Calculated properties

According to optB86b-vdW, ordered MgZn0.5Cd0.5SnO4 in Imm2 (remark: doubtful: it includes the strain energy of another functional's geometry) has a formation energy per atom of -2.06 eV atom⁻¹.

At the PET-OMAD-S (machine-learned potential) level, Ti2VC2N in C2/m shows a highest zone-center phonon frequency of the computed cell of 710.0 cm⁻¹.

According to HISS, KYSTe in R3m has a lowest optical phonon frequency at Γ (imaginary shown as negative) of 96.11 cm⁻¹.

According to BEEF-vdW, HfAg2In in P2/m has a density of states within about 0.2 eV of the Fermi energy of 0.492 states/eV per atom and an average electron speed at the Fermi level of 5.063 10⁵ m/s.